Simulation summary

Compound & Symmetry & Case & Functional & Remark & Result \\
\hline
monoclinic Zr2SSeTe2 & Pm, no. 6 & atomically thin sheet, 1 layer thick & r2SCAN+D3(BJ) & - & average nearest-neighbor distance ⟨d$_{NN}$⟩ 2.697 Å; thickness d from the bottommost to the topmost atom 3.357 Å; cell length a 3.870 Å; unit-cell edge length b 6.693 Å \\
NiCo & P2/m & - & PET-OMat-S (machine-learned potential) & - & E$_f$ 0.00 eV/atom \\
Ta$_2$Ti$_8$C$_5$ & #2 & Vac$_\text{Ti}^{×}$ (site 2 of 4), 30-atom cell, μ$_i$ = μ$_i$(pure element) & PET-MAD-S 1.6 (machine-learned potential) & doubtful & E$_f$ 4.90 eV \\
Zn$_4$S$_3$Te & #160 & (11$\bar{2}$0) facet, 3.9 Å slab & PBEsol & - & E$_{surf}$ 0.30 J m-2 \\
Sn$_2$Ti$_3$Zr$_3$ & #6 & - & PET-OMAD-S (machine-learned potential) & - & transverse acoustic velocity v$_T$ in polycrystalline form 2.565 km/s; Debye characteristic temperature from elastic data 316.8 K \\
PbK$_2$O$_2$ & #2 & N$_\text{O}$ (site 1 of 4), 1-in-16 replacement & PBEsol & - & total spin moment per cell 1 μB; largest atomic spin magnetic moment 0.693 μB \\
PtSn$_2$S$_5$Se & #8 & 2D sheet, 1 ML & r2SCAN+D3(BJ) & doubtful & valence band maximum below the vacuum level 6.49 eV \\
CuPt$_2$Y & #123 & - & r2SCAN & - & density of electronic states g(E) within roughly 0.4 eV on either side of the Fermi level 0.161 states/eV per atom \\
Cu2ZnSnS4 & Pmn21 & O substituting for S (site 3 of 3), 1 in 16 & MACE-MPA-0 (machine-learned potential) & - & substitution energy E$_{sub}$ -0.80 eV \\
Sb3Te2Se2 & C2/m & S substituting for Te, 25% S & r2SCAN & - & cell length a 14.32 Å; unit-cell edge length b 4.112 Å; c lattice constant 7.434 Å; average nearest-neighbor distance at the 4-coordinate dopant site 2.872 Å; volumetric strain based on volume per atom -1.472 % \\
Al$_4$Cu$_2$NiRu & #38 & - & PBEsol & - & density of electronic states g(E) within roughly 0.4 eV on either side of the Fermi level 0.318 states/eV per atom \\
CeLi$_3$Sb$_2$ & #164 & (10$\bar{1}$0) facet, 15.7 Å slab & HSE06 & - & calculated band gap E$_g$ 0.44 eV \\